Formula, Case, Theory, Remark, Calculated mean energy of the third-lowest majority-spin Mo d level in the gap (above the valence band edge) [eV], Calculated bottom of the third-lowest majority-spin Mo d level in the gap (above the valence band edge) [eV], Calculated top of the third-lowest majority-spin Mo d level in the gap (above the valence band edge) [eV], Filling of the third-lowest majority-spin Mo d level in the gap [%], Share on Mo of the third-lowest majority-spin Mo d level in the gap [%]
"orthorhombic MgZnO₂ (Pmc2₁) doped with Mo at 3.12% of the Mg sites, i.e. 6.6×10²⁰ Mo per cm³", "ordered alloy, periodic array of neutral dopants, at the undoped r2SCAN lattice, site symmetry 1, no spin-orbit coupling", TASK on r2SCAN geometries, "not checked against measurements; another form is close in energy, and other methods may prefer it; dopant states pin the Fermi level, so the carrier count is an estimate", 3.31, 3.28, 3.32, 100, 69